In7P3As4 (R3m), neutral In vacancy (site 2 of 7), 42-atom cell / r²SCAN+D3(BJ) / calculated HOMO-LUMO energy gap ΔEHL 0.000 eV